DFT results

When a Si dangling bond (backed by three Si, a centre of the Pb family) (charge -1; 0.9 Å into the Si from the interface; nearest its centre are Si at 0.0 Å, Si at 2.4 Å and Si at 2.4 Å) in a stack of model structure 2 for the SiO2-on-Si(110) system is calculated with PBEsol on HSE06 geometries (remark: atoms' shifts narrowly missed their lab check; one small model of the interface), the defect-induced O 1s BE shift without final-state effects (one atom 3.5 Å from the defect center, higher signed value of the 2 site types there) is -0.38 eV, the defect-induced Si 2p XPS binding energy shift in the initial-state approximation for the one atom of the lower-valued of 2 types located 3.7 Å from the center of the defect is -0.39 eV, the mean defect-induced chemical shift of the silicon 2p binding energy (initial state, 2 atoms, higher-valued of 2 environments at 3.7 Å from the defect centre) is -0.33 eV, the defect-induced initial-state O 1s core-level shift for one atom 3.7 Å from the defect center is -0.37 eV, the defect-induced initial-state Si 2p core-level shift for one atom 3.8 Å from the defect center is -0.37 eV and the defect-induced initial-state Si 2p core-level shift for one atom 3.9 Å from the defect center is -0.31 eV.
We ran PBEsol on HSE06 geometries on an O vacancy (charge -1; spin moment 1 μB; 1.5 Å into the monoclinic HfO2 from the interface; nearest its centre are Hf at 1.9 Å, Hf at 2.1 Å and Hf at 2.3 Å) in a stack of amorphous SiO2 with a monoclinic HfO2(001) overlayer (remark: atoms' shifts narrowly missed their lab check; one small model of the interface) and found that its defect-induced O 1s XPS binding energy shift in the initial-state approximation, averaged over 2 atoms located 3.1 Å from the center of the defect is -0.27 eV, its defect-induced O 1s XPS binding energy shift in the initial-state approximation for the one atom of the lower-valued of 2 types located 3.3 Å from the center of the defect is -0.33 eV, its defect-induced O 1s BE shift without final-state effects (one atom 3.3 Å from the defect center, higher signed value of the 2 site types there) is -0.18 eV, its defect-induced initial-state Hf 4f core-level shift for one atom 3.5 Å from the defect center is -0.27 eV, its defect-induced initial-state O 1s core-level shift for one atom 3.5 Å from the defect center is -0.24 eV and its defect-induced O 1s XPS binding energy shift in the initial-state approximation for the one atom of the lower-valued of 2 types located 3.6 Å from the center of the defect is -0.52 eV.